Q: What does HSE06 hybrid DFT give for Ba2FGa2H9 (R3, rhombohedral)?
A: The calculated direct band gap is 4.51 eV.

Q: What does HSE06 hybrid DFT give for AsBa3N (P6_3/mmc, hexagonal)?
A: The calculated direct band gap is 1.53 eV and the mass density is 5.44 g/cc.